Calculated properties

At the vdW-DF-cx level, Ca<sub>5</sub>Ir<sub>3</sub>S<sub>12</sub> in P-62m, hexagonal shows a density of electronic states g(E) within roughly 0.4 eV on either side of the Fermi level of 0.603 states/eV per atom.

According to r2SCAN, a (100)-oriented Ni<sub>5</sub>O<sub>8</sub> surface in C2/m, monoclinic (film 13.5 angstroms in thickness) (remark: not the ground state) has a surface energy σ of 0.7 J/m².

According to HSE06, Ni substituting for Ge in Sc3GeTe2 in C2/c (1 in 6) (remark: doubtful: it includes the strain energy of another functional's geometry) has a substitution energy of 2.0 eV.

According to r2SCAN, USSe in Pnma, orthorhombic has a V/N of 22 Å^3/atom.